Calculations on TcNb4Te4 (I4/m) with r2SCAN yield a magnetic moment per atom of 0.00 μB/atom.

With PBEsol, we obtain for InCdNi3S2 (R-3m) an electronic DOS g(EF) of 0.44 per eV per atom.

With r2SCAN, we obtain for B2O3 (P32) a crystallographic density Dx of 3.15 g cm⁻³, an energy above the convex hull of competing phases of 31 meV per atom and an E_coh of 6.69 eV atom⁻¹. Experimentally, B2O3 (amorphous, vitreous) has a density of 1.8766 g/cm³ (273 K). Experimentally, B2O3 (phase not stated) has a cohesive energy of 3145.7 kJ/mol (298 K, enthalpy of atomisation at 298.15 K).

Calculations on CuBiNa2Cl6 (R3) with r2SCAN yield an atomic volume of 26.1 Å3/atom.

Calculations on Zn6Ge3Se5S7 (P222_1) with an independent-particle absorption spectrum (r2SCAN, shifted to HSE06's gap) yield an optical anisotropy Δn (589 nm) of 0.017, an optical constant n at 589 nm of 2.70 and a calculated energy of the absorption threshold above the fundamental gap of 0.12 eV.

Calculations on Li2NiGe (F-43m) with PBEsol yield a ΔHf of -0.38 eV atom⁻¹.

With r2SCAN, of the electrons alone, at long wavelengths, we obtain for AlHgS2 (Amm2) an optical birefringence of 0.310 and a refractive index n of 2.473.

With r2SCAN, we obtain for LiAgAl2 (Fm-3m) an atomic volume of 15.5 Å3/atom.

With HSE06, we obtain for CaGeO3 (R-3c) a magnetic moment per atom of 0.00 μB/atom.

With r2SCAN, we obtain for ZnHfF6 (C2/m) a crystallographic density Dx of 4.86 g cm⁻³, an energy above the convex hull of competing phases of 12 meV per atom and an E_coh of 5.15 eV atom⁻¹.

With HSE06, we obtain for AlGa2InSb4 (Pmn2_1) a calculated lowest direct bandgap of 0.74 eV.

Calculations on Pb3Li13 (R-3m) with r2SCAN, from the Fermi surface yield a mean plasma energy ħω_p of 3.95 eV.

Calculations on PdH (R3m) with r2SCAN yield a logarithmic average phonon frequency ω_log in r2SCAN of 30.2 meV, a London magnetic penetration depth of the defect-free crystal from r2SCAN of 44 nm, a ξ0 (clean limit, r2SCAN) of 14 nm, a superconducting gap variation over the Fermi surface (r2SCAN) of 52 % and a r2SCAN product λ⟨ω²⟩ of EPC constant and mean square phonon frequency of 2061 meV².

Calculations on Ag2CaS2 (P-3m1) with DD-RSH-CAM with spin-orbit coupling yield a calculated DD-RSH-CAM minimum direct gap minus fundamental gap of 0.00 eV.

Calculations on KGaCl4 (Pnna) with HSE06 yield a calculated lowest direct bandgap of 5.94 eV.

With r2SCAN+rVV10, we obtain for AlKCs2Br6 (Fm-3m) an atomic volume of 34.4 Å3/atom.

Calculations on B2 IrLu with r2SCAN yield a crystallographic density Dx of 16.43 g cm⁻³, an energy above the convex hull of competing phases of -99 meV per atom, an E_coh of 6.74 eV atom⁻¹ and an electronic DOS g(EF) of 0.31 per eV per atom.

With r2SCAN, we obtain for CsGe3NbO9 (R32) a crystallographic density Dx of 3.64 g cm⁻³, an energy above the convex hull of competing phases of 9 meV per atom and an E_coh of 5.31 eV atom⁻¹.

Calculations on RhSbS (P2_13) with r2SCAN yield a total (electronic + ionic) dielectric constant of 22.7.

With PBEsol, from the optical spectrum, we obtain for PdCaAs (I4_1md) (wavelength: 633, thickness: 10) a Drude plasma frequency of 3.79 eV.

Calculations on Bi2Hf (I4/mcm) with linear response in PBEsol yield an electron-phonon coupling parameter λel-ph of 0.24.

With scattering in proportion to the density of states in r2SCAN with spin-orbit coupling, we obtain for cubic NiP2 (Pa-3) (temperature: 300, doping: 20) a thermoelectric power for 10²⁰ electrons/cm³ at 300 K assuming a relaxation time inversely proportional to the density of states of 82 uV/K and a Seebeck coefficient at 300 K and a hole concentration of 10²⁰ cm⁻³ (scattering rate proportional to the DOS) of 83 uV/K.

Calculations on Sr7Ge2Te2S7 (P3m1) with r2SCAN yield a crystallographic density Dx of 4.16 g cm⁻³, an energy above the convex hull of competing phases of 39 meV per atom and an E_coh of 4.42 eV atom⁻¹.

Calculations on AgLi4H3 (P3m1) with r2SCAN yield a lowest plasma energy ħω_p over all polarisations of 1.08 eV, a fraction of incident solar radiation absorbed by a flat surface of 50 % and an intermediate-to-maximum principal plasma frequency ratio of 1.